Computed values

AuPb₂I₇ (P1̄), (11̄0) surface plane; r2SCAN+rVV10; surface energy γ 0.20 J/m²
AgAlO2 (P63/mmc), start: HSE06; GW (G0W0 from HSE06); calculated band gap 3.37 eV; vs observed: AgAlO2 (orthorhombic β, Pna21): band gap = 2.95 eV
ordered LaSe₁.₇₅S₀.₂₅ (P1); r2SCAN+rVV10; mass density 6.17 g/cm3; formation energy with respect to competing phases 4 meV/atom; cohesive energy (E_coh) 5.29 eV atom⁻¹
Cu2In2Te3S (C2); r²SCAN; ion-clamped dielectric constant (r²SCAN) 11.34
TcSb2 (Pnnm); r²SCAN; average vacancy-set energy 2.09 eV
Cd₅Au₂Ca (Immm); r²SCAN; volume 22.4 Å^3/atom
CrZr₃₆Ge₁₇N₁₈ (P6̄m2); r²SCAN (remark: the magnetic order is undecided); max. atomic moment 3.62 μB; magnetization 0.04 T; magnitude of the spin polarisation of the Fermi-level density of states 7 %; E(lowest non-FM order) − E(FM) 1 meV per magnetic atom
NdThPd6 (P4/mmm), (112) surface; r²SCAN; energy of hydrogen adsorption with the regularized-restored SCAN (r²SCAN) functional -0.803 eV; DFT-r2SCAN CO adsorption energy -1.76 eV; E_ads(H) − E_ads(CO) (r²SCAN) 0.96 eV
Ba2Rh2Sn (C2/c); r²SCAN; volume 26.7 Å^3/atom
K4HgAs2 (R-3m); the study of doping limits (r2SCAN, against HSE06's band edges); n-type dopability limit below the conduction-band minimum (CBM) -0.83 eV; Fermi-level limit for hole doping, measured upward from the top of the valence band 0.36 eV
Cu₄BaS₄ (P3̄m1); r²SCAN; magnetic moment per atom 0.00 μ_B/atom
HgPt2Se3 (P-3m1); r2SCAN+rVV10; B_0 71 GPa
betaII-MnLi₂SiO₄; HSE06; calculated E_g^dir 4.91 eV
ReHf₃Sr₂₄O₃₂ (Pm3̄m); HSEsol; volume 16.7 Å^3/atom
Sr4BiAsO (I4mm); r2SCAN+rVV10; shear modulus G 30 GPa; Young modulus 74 GPa
CoW (P6₃/mmc); PBEsol; B_0 316 GPa